Simulation summary

TiHfSi<sub>2</sub> (Pmn2<sub>1</sub>), (100) face, 3.7 Å film by PET-OMat-S (machine-learned potential) → surface energy 1.89 J/m2
hexagonal indium nitride, (11-20) face, 5.3 Å film by vdW-DF-cx (remark: doubtful: it includes the strain energy of another functional's geometry) → surface energy 1.60 J/m2